r²SCAN gives monoclinic ZnInGaSe2S2 (C2, monoclinic) (at 300 K) an upper cut-off frequency enclosing 50% of the integrated spectral thermal conductivity κ(ω) of 38 1/cm and an upper cut-off frequency enclosing 90% of the integrated spectral thermal conductivity κ(ω) of 67 1/cm.